Within vdW-DF3-opt1, rhombohedral NiLaO3 (+3% (0001) biaxial strain, out-of-plane dimension fixed) is found to have a density of states within about 0.2 eV of the Fermi level of 0.473 states/eV per atom.

Within DFT (PBEsol), Nb5Te4 (space group I4/m, no. 87) (-0.5% equibiaxial strain in (001)) is found to have a density of states within about 0.2 eV of the Fermi level of 0.596 states/eV per atom, an energy relative to the unstrained cell of 0.710 meV/atom and a mean in-plane stress, positive in tension of -0.904 GPa.